DFT results

1. MnH10As4O16 (space group P-1): r2SCAN+U+rVV10 E_hull 18 meV per atom, calculated density 3.16 g cm⁻³